Computed values

Fe4Mn3Ni (Pmmm, orthorhombic) was studied in PET-OMat-S (machine-learned potential), where its shear modulus (Hill average) equals 53.93 GPa, its Young's modulus (Hill average) equals 145.6 GPa, its Poisson's ratio (Hill average) equals 0.350, its longitudinal speed of sound in a polycrystal equals 5.313 km/s, its transverse speed of sound in a polycrystal equals 2.552 km/s and its elastic Debye temperature equals 381.8 K.
SrSO (Imm2, orthorhombic) was studied in AM05, where its volume equals 20.9 Å³ per atom.
Within MS0, GdSn3 (P4/mmm) (-1% uniaxial strain along [110]) is found to have a density of states within about 0.4 eV of the Fermi level of 0.503 states/eV per atom and a largest spin moment on one atom of 6.920 μB.
YTiBr6 (Fm-3m, cubic) was studied in SevenNet-l3i5 (machine-learned potential) (remark: without LO-TO splitting), where its highest zone-center phonon frequency equals 213 cm⁻¹.
Within LDA, AlB2N3 (Cm) (at 3 GPa) is found to have a mean electron effective mass of 0.87 electron masses.
Within r²SCAN, Ni3Pt4Cu (P4/mmm, tetragonal) (+3% uniaxial strain along [001]) (remark: doubtful) is found to have a volume of 13.3 Å³ per atom.
CoPd3 (Cmmm, orthorhombic) was studied in PET-OMat-S (machine-learned potential), where its volume equals 14.4 Å³ per atom.
Sc6MoO12 (R-3, rhombohedral) was studied in r²SCAN, where its density equals 4.281 g/cm³, its mean distance to the nearest neighbour equals 1.996 Å, its lattice constant a equals 9.253 Å, its lattice constant c equals 8.752 Å and its mean distance from the Sc site to its 6 nearest neighbours equals 2.134 Å.
Within GGA-PBEsol, Rb2NiF5 (P4/mmm, tetragonal) (spins alternating (100) planes) is found to have a net magnetic moment of 0.00 μB per atom.
Within vdW-DF-cx, HfRhIn5 (P4/mmm) is found to have a theoretical band gap of 0.00 eV.
C20H14N4 (P-1) (at 3 GPa) was studied in vdW-DF2, where its hole mass (harmonic mean over directions) equals 1.668 m_e.
Within r²SCAN, CoRh2Se2S2 (Imma, orthorhombic) is found to have a volume of 17.1 Å³ per atom.
Within DD-RSH-CAM, GeO2 (Ama2) is found to have a theoretical band gap of 8.44 eV. Experimentally, GeO2 (rutile, P42/mnm) has a band gap of 4.6 eV.
Within r²SCAN+SOC, TaVSi2As2 (P4mm, tetragonal) is found to have a density of states within about 0.2 eV of the Fermi level of 0.225 states/eV per atom.
Within r²SCAN+D3(BJ), C6H2B2Cl2S4 (P-1, triclinic) (at 2 GPa) is found to have a volume of 15.0 Å³ per atom.
Within LAK, Mg2RuGa (P63/mmc) is found to have a theoretical band gap of 0.00 eV.
Within r²SCAN+D3(BJ), C4H12Br2CuN20 (P4nc, tetragonal) is found to have a bulk modulus of 18 GPa.
Within r²SCAN, AgI3 (R-3m, rhombohedral) (at 6 GPa) is found to have a volume of 32.6 Å³ per atom.
MnCr6Al6 (Immm, orthorhombic) was studied in r²SCAN (remark: doubtful), where its spin polarisation near the Fermi level equals 7.14 %.
ordered K0.5Li0.5Sn2Cl5 (I422, tetragonal) (at 1.5 GPa) was studied in r²SCAN, where its change in volume equals -7.122 %.
lead polonide (PbPo) (F-43m, cubic) was studied in LDA (VWN), where its theoretical band gap equals 0.17 eV.
Within SevenNet-l3i5 (machine-learned potential), Cd2Zn3S3Se2 (R3m) (+1.6% uniaxial strain along [0001]) is found to have a volume of 24.1 Å³ per atom.
Within HSE06+D3, C8H6Se2 (P21/c) (on the lattice of C8H6S2) is found to have a theoretical smallest direct gap of 3.264 eV and a hole mass (harmonic mean over directions) of 3.051 m_e.
Within AM05, MgCd2ZnS4 (P-42m) is found to have a lowest optical phonon at the zone centre (negative if imaginary) of 48.78 cm⁻¹.
hexagonal barium titanium selenide (-2% uniaxial strain along [0001]) was studied in PBEsol+DMFT, where its largest lasting moment of a d shell in the paramagnet equals 0.070 μB, its largest instantaneous moment of a d shell equals 1.475 μB and its mass enhancement of the quasiparticles equals 1.051.
Within r²SCAN, AuVF6 (R-3, rhombohedral) (remark: doubtful: two programs disagree under PBEsol) is found to have a mean distance from the Au site to its 6 nearest neighbours of 2.375 Å.
dicopper selenide (Cu2Se) (Pn-3m, cubic) was studied in r²SCAN, where its bulk modulus equals 58 GPa.
Mn2FePt9 (P-3m1, trigonal) was studied in r²SCAN, where its formation energy equals -0.45 eV per atom.
Within LMBJ, HgZnSe2 (Pmc21) is found to have a hole mass (harmonic mean over directions) of 0.332 m_e.
Within GGA-PBEsol, Cs2TeAt6 (I4/mmm) is found to have a volume of 46.1 Å³ per atom.
FeMgSe (P-3m1, trigonal) was studied in HSE06+D3(BJ), where its density of states within about 0.2 eV of the Fermi level equals 0.233 states/eV per atom, its spin polarisation near the Fermi level equals -30.88 % and its largest spin moment on one atom equals 2.987 μB.
CdCrRh2 (P4/mmm, tetragonal) was studied in PET-OMat-S (machine-learned potential), where its lowest optical phonon at the zone centre (negative if imaginary) equals 94.61 cm⁻¹.